Crystal; Space group; System; Functional; Remark; Result
formation of [TeO(HO2)(OH)2]⁻ from aqueous [Te(HO2)(OH)3(H2O)] with release of H2O and H⁺; -; ligand, in any protonation state: peroxide; ωB97M-V/SMD//B3LYP-D4 with 12 explicit outer waters; "this method missed its lab check; the method's mean absolute error on like measurements is 1.6 log units"; "−log K_a at 25 °C 6.4; standard free energy of reaction (ΔG°_r, 25 °C) 36.8 kJ/mol"
In-Ga-Zn oxide (amorphous, 10:1:1 metal atomic ratio); -; O atom (bonded to 3 In at 2.02 to 2.05 Å), quenched sample no. 7, free of defects; DFT-r2SCAN; "such values missed their lab check; a learned potential made the glass"; "¹⁷O quadrupole coupling C_Q (eQV_zz/h) 3.57 MHz; η (EFG) 0.34"
GaP; -; Rh_{Ga}, charge +2, atom: Ga with 4 P at 2.35 to 2.42 Å, 3.8 Å from the defect; DFT-r2SCAN; -; "ground-state q_Bader(Ga) 0.78 e; Δq_Bader(Ga) relative to the pristine bulk -0.02 e"
amorphous InGaZnO4 with a low mass density of 5.53 g cm⁻³; -; O atom (neighbours Zn at 1.96 Å (which has 4 O), In at 2.05 Å (6 O), In at 2.07 Å (6 O)), defect-free, melt-quenched sample 8, broadened by 1 eV, energy scale aligned to the experimental peak of ZnO; r²SCAN with a full core hole; "not checked against measurements; a learned potential made the glass"; "oxygen K-edge photoabsorption cross section at peak 1 of 3 0.96 Mb; maximum cross-section σ_max of O K-edge absorption peak 2 of 3 0.78 Mb; O K-edge XANES peak cross-section (peak 3 of 3) 0.67 Mb"
reaction Ni(EtCp)2* → Ni(EtCp)* + (EtCp)* on Ni/Si-terminated NiSi(111) precovered with 2.6 Si per nm²; -; lateral cell area: 1.54 nm²; rev-vdW-DF2; "this method missed its lab check on clean surfaces' barriers; DFT didn't follow the whole path"; "activation barrier relative to the adsorbed reactant 1.39 eV; E_TS − E(gas-phase reactant) -0.49 eV"
aqueous acidic Si–N hydrolysis in a silicon nitride cluster model (ring Si(NH2)2NH(SiH2NH)3, site Si(NH2)2-NH, acid H3O⁺); -; plus 3 explicit H2O, etchant conc. 1 M, proceeding associatively on a path other than the lowest found; PBE0-D3(BJ)/SMD//B3LYP-D4; "this method missed its lab check; ωB97M-V's Si-N barriers are far below those from measured etch rates"; activation free energy at 25 °C (largest rise from the reactants or any earlier minimum) 60.3 kJ/mol
Nb5 cluster on freestanding monolayer MoS2 with one in 16 top S atoms missing; -; most stable cluster geometry obtained, surface reaction not included; r²SCAN+rVV10; "this method missed its lab check; each separated part has a vacancy of its own; rests on an intact structure that is metastable against reacting with the surface"; "island binding energy per atom with respect to well-separated adatoms (> 0 if bound) -0.67 eV; reaction energy for cluster(N) → cluster(N−1) + isolated adatom, all adsorbed -0.83 eV; energy to split into supported clusters of 3 and 2 atoms 0.06 eV"
N* on GaAs(110) (1 OH per top-layer Ga, 1 H per top-layer As); -; areal density of adsorbates: 0.74 nm⁻²; r²SCAN+rVV10; "the surface is metastable, as it has a lower form; at best metastable, as a reacted form is lower in r2SCAN+rVV10; a bond of the surface opens"; "minimum N-Ga distance between adsorbate N and surface Ga 1.94 Å; minimum N-As distance between adsorbate N and surface As 1.81 Å"
Au; Fm-3m; vacancy-mediated Rh diffusion, substitutional on the Au site, paired with V_Au; DFT-r2SCAN; this method missed its lab check on differences between solutes; "diffusion activation energy at the equilibrium vacancy concentration 1.77 eV; diffusion activation energy at constant vacancy concentration 1.34 eV"
indium gallium oxide (amorphous, 3 In per 1 Ga); -; "O atom (bonded to 2 In and 1 Ga; 3.77 Å from the defect) at an O vacancy holding two H (charge 0; as two H on metals; the missing O was bonded to 3 In and 1 Ga; nearest metals Ga at 2.1 Å, In at 2.2 Å, In at 2.2 Å, In at 2.3 Å and In at 3.6 Å)"; HSE06 on r²SCAN geometries; "such values missed their lab check; a learned potential made the glass"; ¹⁷O quadrupole coupling C_Q (eQV_zz/h) 6.55 MHz
4H-SiC with SiO2 films on its polar faces (model 4); -; "C atom (bonded to 3 Si at 1.88 to 1.91 Å and 1 P at 1.89 Å; bonded to the added P; 1.3 Å into the 4H-SiC from the interface at the Si face (0001) of 4H-SiC) at a C dangling bond (backed by three C, a C on a Si site of the top layer) with P in place of the C (charge 0; 0.6 Å into the 4H-SiC from the interface at the Si face (0001) of 4H-SiC) in a stack"; DFT-HSE06; one small model of the interface; IAO-derived net atomic charge q(C) in the ground state -1.00 e
Ta4N3; I4/mmm; La_{Ta}, ordered-vacancy NaCl-type structure, most stable of the symmetry-inequivalent sites; optB86b-vdW on r²SCAN geometries; not checked against measurements; La impurity formation energy, referenced to bulk La and bulk Ta 1.40 eV
clean (111) surface of palladium; -; "surface Pd atom (bonded to 9 Pd, and to Ru of the adsorbate; 0.1 Å above the adsorbate-free surface's top heavy atom; one of 2 alike) beside intact adsorbed Ru(EtCp)2, adsorbed at an areal density of 0.95/nm²"; PBEsol ΔSCF on r²SCAN+rVV10 geometries; "its lab check passed, but had no case like this; partly dissociated, with a bond stretched by over 18%"; "E_B(Pd 3d5/2) (E_F = 0, calibrated to one experimental line) 335.08 eV; Pd 3d5/2 binding energy shift relative to the substrate peak 0.00 eV"
gas-phase dissociation AsMe2(NEt2) → AsMe(NEt2) + CH3; -; -; ωB97M-V//ωB97X-D3(BJ); not checked against measurements; bond strength (BDE, 0 K) 2.59 eV
interstitial H near the interface of Al2SiO5 on GaN(0001); -; 5.0 Å into the amorphous Al2SiO5 from interface 1, the Ga face, (0001), of GaN against Al2SiO5, bonded to 1 O at charge +1, bonded to 1 Si at charge -1; DFT-HSE06; "one site in one model; the H stays a proton, with its electrons on the stack's own atoms"; "total spin moment in charge state 0 1 μ_B; shortest bond distance from the H atom, to a neighbouring O, charge state 0 1.038 Å; Q(H) from IAO analysis, charge state 0 0.30 e; maximum Hirshfeld spin moment on a single atom (Si), charge state 0 0.38 μ_B"
amorphous Ga-Zn oxide (Ga:Zn = 1:5); -; "Zn atom (bonded to 4 O; 2.63 Å from the defect) at interstitial H (charge -1; as a hydroxyl; nearest metals Zn at 2.5 Å, Zn at 2.5 Å, Zn at 2.6 Å, Zn at 2.6 Å and Zn at 2.9 Å)"; HSE06 on r²SCAN geometries; "such values missed their lab check; a learned potential made the glass; it may ionize in a larger cell; metals trap two of the electrons, and in HSE06 such forms are almost never as stable as charge +1; includes a lasting rearrangement of the glass"; ⁶⁷Zn quadrupolar coupling constant C_Q 25.3 MHz
amorphous-phase In2O3; -; O atom (neighbours In at 2.15 Å (which has 6 O), In at 2.20 Å (5 O), In at 2.25 Å (6 O), In at 2.28 Å (6 O)), quenched sample no. 6, free of defects; r²SCAN ΔSCF; "not checked against measurements; a learned potential made the glass"; O 1s binding energy relative to the average for oxygen in the defect-free film 0.10 eV
HfZrO4; Pc; Ga on Hf's site next to W on Hf's site, polar orthorhombic phase, Hf and Zr in alternate (001) planes, charge 0, spin 1/2, about C1 symmetry, nucleus: Ga with 6 O at 1.93 to 2.25 Å, part of the defect, 3.71 Å from the atom with the most spin; DFT-HSE06; -; "⁶⁹Ga quadrupole coupling constant 9.52 MHz; quadrupole asymmetry parameter 0.23; net spin within the atom's Voronoi cell 0.000 electrons"
AlN; -; Si_{Al}-V_{N}, charge -1, spin 1/2, about Cs symmetry, nucleus: Si with 3 N at 1.83 to 1.87 Å, part of the defect, 2.78 Å from the atom with the most spin; DFT-HSE06; -; "net spin within the atom's Voronoi cell 0.077 electrons; local s-channel spin population (PAW-sphere projection) -0.002 electrons; p-projected spin magnetization within the atom's PAW sphere 0.007 electrons; d-orbital spin population in the atom's PAW sphere 0.008 electrons"
beta-Ga2O3; C2/m; S on O's site next to S on O's site, in its lowest form at each charge; DFT-r2SCAN; "the pair may not be bound; not checked against measurements"; "minimum principal component of the elastic dipole tensor for q = 0 (positive = expansive) 19.5 eV; intermediate eigenvalue of the elastic dipole tensor in charge state 0 (positive for lattice expansion) 25.0 eV; largest eigenvalue of the defect force-dipole tensor at charge 0 (positive when the defect expands the lattice) 35.5 eV"
ZnO; -; Cu_{Zn}-Li_{i}, charge +1, spin 1/2, about C1 symmetry, nucleus: Cu with 4 O at 1.87 to 2.29 Å and 1 Li at 2.41 Å, part of the defect and with the most spin; PBEsol on HSE06 geometries; "transition-metal guests' couplings missed their lab check; the orbital term is left out, and may be large"; ⁶³Cu anisotropic hyperfine constant b (A∥ = a + 2b) -187 MHz
clean rutile GeO2(110) slab; -; ordered monolayer of the carboxylic acid C19H38O2 (R-COOH → RCOO* + H*, R = octadecyl, H* on a surface anion), coverage 2.8 molecules nm⁻², 1 per surface cell; r²SCAN+rVV10 on rev-vdW-DF2 geometries; "this kind of calculation missed its lab check; sensitive to the slab's thickness; such changes were mostly too negative"; work function shift relative to the uncoated surface, from the vacuum potential step in the absence of band bending -2.60 eV
monoclinic ZrO2; P2_1/c; C_{O}-Y_{Zr}, charge +2, at a 3-fold site of O, C1 symmetry, local vibrational mode: the highest of 2, mainly a stretch of O-C; DFT-r2SCAN; -; "proportion of the vibrational mode's kinetic energy localised on the carbon of the defect 0.61; fractional contribution to the kinetic energy of the mode from one oxygen atom located 1.37 Å from the defect carbon 0.34; fractional contribution to the kinetic energy of the mode from one oxygen atom located 1.41 Å from the defect carbon 0.03"
hydroxylated (101) face of α-cristobalite (SiO2) bearing 4.9 Q³ silanols per nm²; -; "etch step (*NH)2(*O)SiF + HF(g) + NH3(g) → (*NH)2SiF2 + *OH + NH3(g) (HF breaking the Si-O back bond, with NH3 as the proton's relay; NH in place of two of the site's O neighbours), 1.63 nm² slab model"; HSE06-D3(BJ)//r²SCAN+rVV10 with a ωB97M-V cluster correction; "not checked against measurements; a proton is already shared or passed in the adsorbed state"; coadsorption energy E_coads of both reactant molecules (negative = bound) -1.67 eV
chlorine-terminated Si(001)-2×1 surface; -; "reaction P(SiH3)3(g) + Cl* → P(SiH3)2* + SiH3Cl(g) (exchange with a surface group; the two bonds swap partners) at a surface Si atom, lateral cell size 2.36 nm²"; rev-vdW-DF2//r²SCAN+rVV10; "not checked against measurements; includes a rearrangement after desorption"; E_des of the gas-phase product -0.27 eV
dissociation of adsorbed Si2Cl6 into 2 adsorbed SiCl3 on the Si-terminated CoSi2(111) surface precovered with 16.1 Si per nm²; -; lateral cell area: 1.12 nm²; RPBE//rev-vdW-DF2; "a lower path, on which other bonds change too, may exist; only an estimate, as no saddle converged"; E_TS − E(gas-phase reactant) 2.24 eV
NbC; Fm-3m; vacancy-mediated Mg diffusion, substitutional on the Nb site, paired with V_Nb; DFT-r2SCAN; -; "magnesium Bader net charge in the minimum-energy state 1.70 e; μ(Mg) in the lowest-energy state 0 μ_B; relaxation volume Ω_rel of the lowest-energy state -3.3 Å^3; nearest magnesium-carbon separation in the lowest-energy state 2.27 Å"
first transition state in the aqueous cleavage of the Sn-O bond of Sn(CH3)(OH)2-OSn(OH)2CH3 (a cluster model of a tin-oxo resist) by NH3; -; "3 further explicit waters, etchant at 1 mol/L, a path on which the metal first binds the new group; at this point: Sn-N forms"; B3LYP-D4/C-PCM; -; "unsigned wavenumber of the imaginary mode 109 cm^-1; angle between the incoming and leaving groups at the reaction center 64 deg"
tin segregated at the Mo(110)∥N-terminated wz-AlN(000-1) coincidence interface; -; interfacial solute density of one atom per 0.84 nm², 6:5 surface cells in coincidence at 19.5°, AlN side strained by 1.4% and -0.6%; RPBE; "not checked against measurements; an idealized interface, with no sites tried inside the AlN"; impurity segregation energy from substitutional solution in bulk molybdenum, energetically most favourable site (negative if bound) -0.27 eV
Aurivillius-phase SrBi2Ta2O9; Cmc21; C on Ta's site; DFT-HSE06; "the host's gap is unsure; not checked against measurements"; "(+3/-1) defect level above the top of the valence band 1.19 eV; (+3/-1) defect level below the bottom of the conduction band 2.56 eV"
gaseous TiCl2(OMe)2; -; name: dichlorodimethoxotitanium; binary-encounter-Bethe (BEB) theory on G0W0 levels//ωB97X-D3(BJ); not checked against measurements; "peak electron-impact TICS 19.8 Å²; electron energy at the ionization cross section maximum 78 eV"
reaction Rh(C2H4)2(acac)* → Rh(C2H4)2* + acac* on Rh(211) precovered with 11.2 H per nm²; -; 1.78 nm² cell, acac: acetylacetonate; harmonic transition-state theory on rev-vdW-DF2; "this method missed its lab check on clean surfaces' barriers; may be too fast, as any rise to the separated fragments isn't counted"; "lg(k_fwd/s⁻¹) at 200 °C 9.3; lg(k_fwd/s⁻¹) at 300 °C 10.1; lg(k_fwd/s⁻¹) at 400 °C 10.8; log10 of the reactive uptake coefficient at 300 °C, excluding site blocking by the layer 0.0"